Computed values

| Crystal | Space group | Functional | Average volume per atom [Å³ per atom] |
|---|---|---|---|
| YScSi | I4/mmm | DFT (PBE) | 22.9 |
| SiSSe | P3m1 | PBE+D3(BJ) | 19.3 |